DFT results

PW6B95-D3(BJ)//ωB97X-D3(BJ) gives the gas-phase silylation Ir(EtCp)(cod) + SiH4 → Ir(SiH3)(cod) + EtCpH (EtCpH: 1-ethylcyclopentadiene, cod: 1,5-cyclooctadiene) (remark: not checked against measurements) an enthalpy of the singlet transition state for step 2 of 2 relative to the separated reactants at 298 K of 127.3 kJ/mol.

PW6B95-D3(BJ)//ωB97X-D3(BJ) (ωB97X-V for some structures) gives the gas-phase ligand exchange WF6 + BH3 → WHF5 + BH2F (remark: not checked against measurements) an enthalpy of the singlet transition state for step 2 of 2 relative to the separated reactants at 298 K of 11.4 kJ/mol.

ωB97M-V//ωB97X-D3(BJ) gives the gas-phase ligand exchange Rh(acac)(cod) + Al(CH3)3 → Rh(CH3)(cod) + Al(acac)(CH3)2 (acac: acetylacetonate, cod: 1,5-cyclooctadiene) (remark: not checked against measurements; one step's saddle wasn't found in DFT) an enthalpy of the singlet transition state for step 2 of 2 relative to the separated reactants at 298 K of -83.3 kJ/mol.

ωB97M-V//ωB97X-D3(BJ) predicts that the bimolecular gas-phase exchange RhCl(CO)2 + SiH2Cl2 → RhH(CO)2 + SiHCl3 (remark: not checked against measurements) has an enthalpy of the singlet transition state for step 2 of 2 relative to the separated reactants at 298 K of -56.4 kJ/mol.

ωB97M-V//ωB97X-D3(BJ) predicts that the gas-phase silylation Ir(acac)(cod) + Si2H6 → Ir(SiH3)(cod) + SiH3OC(CH3)(CHC(CH3)(O)) (acac: acetylacetonate, cod: 1,5-cyclooctadiene) (remark: not checked against measurements; a far lower saddle may exist) has an enthalpy of the singlet transition state for step 1 of 2 relative to the separated reactants at 298 K of 44.7 kJ/mol.

ωB97M-V//ωB97X-D3(BJ) predicts that the bimolecular gas-phase exchange Pt(CH2CHCH2)2 + AlCl3 → Pt(CH2CHCH2)Cl + Al(CH2CHCH2)Cl2 (remark: not checked against measurements) has an enthalpy of the singlet transition state for step 1 of 2 relative to the separated reactants at 298 K of -38.7 kJ/mol.

PBE0-D3(BJ)//ωB97X-D3(BJ) gives the reaction of TaCl5 with N2H4 to form Ta(NH2NH)Cl4 and HCl in the gas phase (remark: the same calculation in ωB97M-V missed its lab check on activation energies) an enthalpy of the singlet transition state for step 2 of 2 relative to the separated reactants at 298 K of -37.5 kJ/mol.

r2SCAN-D4//ωB97X-D3(BJ) predicts that the reaction of Rh(CH2CHCH2)(CO)2 with HI to form RhI(CO)2 and CH3CHCH2 in the gas phase (remark: the same calculation in ωB97M-V missed its lab check on activation energies) has an enthalpy of the singlet transition state for step 1 of 2 relative to the separated reactants at 298 K of 2.6 kJ/mol.

r2SCAN-D4//ωB97X-D3(BJ) gives the homogeneous gas reaction WOCl4 + BCl3 → W(BCl2O)Cl5 (addition route) (remark: not checked against measurements) an enthalpy of the singlet transition state for step 2 of 2 relative to the separated reactants at 298 K of -6.1 kJ/mol.

ωB97M-V//ωB97X-D3(BJ) gives the gas-phase ligand exchange Pt(MeCp)(CH3)3 + AlCl3 → Pt(CH3)3Cl + Al(MeCp)Cl2 (remark: not checked against measurements) an enthalpy of the singlet transition state for step 1 of 2 relative to the separated reactants at 298 K of -23.7 kJ/mol.

PBE0-D3(BJ)//ωB97X-D3(BJ) (ωB97X-V for some structures) gives the bimolecular gas-phase exchange MoF6 + AlCl3 → MoClF5 + AlCl2F (remark: not checked against measurements) an enthalpy of the singlet transition state for step 1 of 2 relative to the separated reactants at 298 K of -21.5 kJ/mol.

PW6B95-D3(BJ)//ωB97X-D3(BJ) predicts that the gas-phase oxidative addition Rh(MeCp) + SiH2Cl2 → Rh(SiH2Cl)(MeCp)Cl (remark: the same calculation in ωB97M-V missed its lab check on activation energies) has an enthalpy of the singlet transition state for step 2 of 2 relative to the separated reactants at 298 K of -133.7 kJ/mol.

r2SCAN-D4//ωB97X-D3(BJ) gives the gas-phase ligand exchange Ir(EtCp)(chd) + Al(CH3)3 → Ir(CH3)(chd) + Al(EtCp)(CH3)2 (chd: 1,3-cyclohexadiene) (remark: not checked against measurements) an enthalpy of the singlet transition state for step 2 of 2 relative to the separated reactants at 298 K of 69.2 kJ/mol.

PBE0-D3(BJ)//ωB97X-D3(BJ) gives the gas-phase ligand exchange Rh(C2H4)2Cp + AlH3 → RhH(C2H4)2 + AlH2Cp (remark: not checked against measurements) an enthalpy of the singlet transition state for step 1 of 2 relative to the separated reactants at 298 K of 9.0 kJ/mol.

ωB97M-V//ωB97X-D3(BJ) predicts that the reaction of TiI4 with N2H4 to form Ti(NH2NH)I3 and HI in the gas phase (remark: this method missed its lab check on activation energies) has an enthalpy of the singlet transition state for step 1 of 2 relative to the separated reactants at 298 K of -24.7 kJ/mol.

r2SCAN-D4//ωB97X-D3(BJ) predicts that the gas-phase ligand exchange Ir(MeCp)(chd) + Al(CH3)3 → Ir(CH3)(chd) + Al(MeCp)(CH3)2 (chd: 1,3-cyclohexadiene) (remark: not checked against measurements) has an enthalpy of the singlet transition state for step 1 of 2 relative to the separated reactants at 298 K of 71.0 kJ/mol.

PBE0-D3(BJ)//ωB97X-D3(BJ) gives the gas-phase oxidative addition Co(CO)2(NO) + Si2H6 → Co(SiH3)2(CO)2(NO) (remark: the same calculation in ωB97M-V missed its lab check on activation energies; spin-contaminated) an enthalpy of the singlet transition state for step 1 of 2 relative to the separated reactants at 298 K of -13.2 kJ/mol.

r2SCAN-D4//ωB97X-D3(BJ) gives the homogeneous gas reaction MoO2Cl2 + HCHO → Mo(HCOO)(OH)Cl2 (addition route) (remark: not checked against measurements) a relative enthalpy of the triplet transition state for step 2 of 2 at 298 K (separated reactants = 0) of 210.4 kJ/mol.

ωB97M-V//ωB97X-D3(BJ) predicts that the bimolecular gas-phase exchange MoOCl3 + BH3 → MoH(O)Cl2 + BH2Cl (remark: not checked against measurements) has a transition-state enthalpy at 298 K (relative to the separated reactants, doublet path, step 2 of 2) of -64.6 kJ/mol.

r2SCAN-D4//ωB97X-D3(BJ) gives the abstraction CoCl2(g) + SiH3(g) → CoCl(g) + SiH3Cl(g) (remark: the same calculation in ωB97M-V missed its lab check on activation energies; the saddle lies below the separated products; part of the path wasn't followed, so the barrier may be higher) a transition-state enthalpy at 298 K (relative to the separated reactants, triplet path) of -147.6 kJ/mol.

r2SCAN-D4//ωB97X-D3(BJ) predicts that the gas-phase oxygen transfer MoOF4 + CO → MoF4 + CO2 (remark: the same calculation in ωB97M-V missed its lab check on activation energies; spin-contaminated; part of the path wasn't followed, so the barrier may be higher) has a 298 K enthalpy of the transition structure on the singlet PES relative to infinitely separated reactants of 152.9 kJ/mol.

ωB97M-V//ωB97X-D3(BJ) predicts that the bimolecular gas-phase exchange RhCl(PF3)2 + Al(CH3)3 → Rh(CH3)(PF3)2 + Al(CH3)2Cl (remark: not checked against measurements) has an enthalpy of the singlet transition state for step 1 of 2 relative to the separated reactants at 298 K of -136.9 kJ/mol.

PBE0-D3(BJ)//ωB97X-D3(BJ) predicts that the bimolecular gas-phase exchange Ti(CH3)Cl3 + AlH3 → TiHCl3 + AlH2(CH3) (remark: not checked against measurements; a lower saddle may exist) has an enthalpy of the singlet transition state for step 2 of 2 relative to the separated reactants at 298 K of -55.8 kJ/mol.

r2SCAN-D4//ωB97X-D3(BJ) predicts that the bimolecular gas-phase exchange BBr3 + AlCl3 → BBr2Cl + AlBrCl2 (remark: not checked against measurements) has an enthalpy of the singlet transition state for step 1 of 2 relative to the separated reactants at 298 K of -23.7 kJ/mol.

r2SCAN-D4//ωB97X-D3(BJ) predicts that the gas-phase ligand exchange Rh(CH2CHCHCH2)Cp + AlH3 → RhH(CH2CHCHCH2) + AlH2Cp (remark: not checked against measurements; one step's saddle wasn't found in DFT) has an enthalpy of the singlet transition state for step 1 of 2 relative to the separated reactants at 298 K of 4.4 kJ/mol.

ωB97M-V//ωB97X-D3(BJ) gives the homogeneous gas reaction MoO2Br2 + NH3 → Mo(NH2O)(OH)Br2 (addition route) (remark: not checked against measurements; part of the path wasn't followed, so the barrier may be higher) a relative enthalpy of the triplet transition state for step 2 of 2 at 298 K (separated reactants = 0) of 264.2 kJ/mol.

CCSD(T)//ωB97X-D3(BJ) gives the gas-phase oxidative addition CoCp(CO) + H2 → CoH2Cp(CO) (remark: the same calculation in ωB97M-V missed its lab check on activation energies; a large T1 diagnostic; its basis overbinds saddles with such heavy atoms, so the barrier is probably too low) an enthalpy of the singlet transition state for step 2 of 2 relative to the separated reactants at 298 K of -78.7 kJ/mol.

PBE0-D3(BJ)//ωB97X-D3(BJ) predicts that the gas-phase silylation Rh(C2H4)2(acac) + SiH4 → Rh(C2H4)2(SiH3) + Hacac (Hacac: acetylacetone (enol), acac: acetylacetonate) (remark: not checked against measurements) has an enthalpy of the singlet transition state for step 2 of 2 relative to the separated reactants at 298 K of 91.0 kJ/mol.

ωB97M-V//ωB97X-D3(BJ) predicts that the oxidative addition reaction Ru(dmbd)(CO)2 + CH4 → RuH(dmbd)(CH3)(CO)2 in the gas phase (dmbd: 2,3-dimethylbutadiene) (remark: this method missed its lab check on activation energies) has an enthalpy of the singlet transition state for step 2 of 2 relative to the separated reactants at 298 K of 52.0 kJ/mol.

PBE0-D3(BJ)//ωB97X-D3(BJ) gives the gas-phase ligand exchange IrF6 + SiH3N(CH3)2 → Ir(N(CH3)2)F5 + SiH3F (remark: not checked against measurements; part of the path wasn't followed, so the barrier may be higher; strong spin-orbit coupling is left out) a transition-state enthalpy at 298 K (relative to the separated reactants, doublet path) of -4.5 kJ/mol.

ωB97M-V//ωB97X-D3(BJ) gives the gas-phase protolysis Pt(MeCp)(CH3)3 + HCl → Pt(MeCp)(CH3)2Cl + CH4 (remark: this method missed its lab check on activation energies) an enthalpy of the singlet transition state for step 1 of 2 relative to the separated reactants at 298 K of 105.5 kJ/mol.

PW6B95-D3(BJ)//ωB97X-D3(BJ) gives the gas-phase reaction Si(OCH3)3(CH2CH2CH3) + Si(NH2)4 → Si(NH2)(OCH3)2(CH2CH2CH3) + Si(NH2)3(OCH3) (second reactant: a molecular model of an amino group; surface modeled: silicon nitride) (remark: not checked against measurements; a lower saddle may exist) an enthalpy of the singlet transition state for step 2 of 2 relative to the separated reactants at 298 K of 66.7 kJ/mol.